Q: What does r²SCAN with semicore states give for an In atom (bonded to 5 O at 2.11 to 2.21 Å) in amorphous In-Ga-Zn oxide (In:Ga:Zn = 10:1:1) (defect-free, quenched sample 7) (remark: such values missed their lab check, which had only other elements; a learned potential made the glass)?
A: The quadrupole coupling C_Q of ¹¹⁵In is 210 MHz.

Task: estimate the HSE06 on r²SCAN geometries result for an O atom (neighbours Zn at 1.95 Å (which has 4 O), Zn at 1.98 Å (4 O), In at 2.13 Å (5 O), In at 2.28 Å (5 O); 2.48 Å from the defect) at an O vacancy (charge 0; the missing O was bonded to 2 In and 2 Zn; nearest metals Zn at 1.7 Å, In at 1.9 Å, In at 2.3 Å, Zn at 2.3 Å and Zn at 2.9 Å) in amorphous In-Zn-O with In:Zn = 1:5 (remark: such values missed their lab check; a learned potential made the glass; it may ionize in a larger cell).
Answer: quadrupole coupling C_Q of ¹⁷O -1.73 MHz and field-gradient asymmetry η 0.09

Q: What does r²SCAN molecular dynamics give for the recoil ejection of Cl from the surface of amorphous InGaZnO<sub>4</sub> bearing OH, reconstructed and then loaded with 1.7 HCl per square nanometre (outermost Cl atom with 1 Cl-Ga bond to the surface, recoil along the outward surface normal, 1.16 nm² cell, 0 K) (remark: not checked against measurements; a learned potential made the glass; from the kinematics of one elastic head-on hit from behind, so not a sputtering threshold)?
A: The minimum He ion energy to give the threshold recoil is 14.2 eV, the minimum Ne ion energy to give the threshold recoil is 5.61 eV, the minimum Ar ion energy to give the threshold recoil is 5.20 eV, the minimum Kr ion energy to give the threshold recoil is 6.20 eV, the minimum Xe ion energy to give the threshold recoil is 7.74 eV and the minimum electron energy to give the threshold recoil is 77.8 keV.

Q: What does PBEsol on r²SCAN geometries give for substitutional gallium on an ruthenium site in a-Ru<sub>70</sub>Ta<sub>30</sub> (average over sites) (remark: the same calculation in r2SCAN missed its lab check; a learned potential made the glass; sites were chosen for an easy hop of the host's atom)?
A: The activation energy of the vacancy hop relative to Ru's own (barrier difference less binding) is -0.51 eV.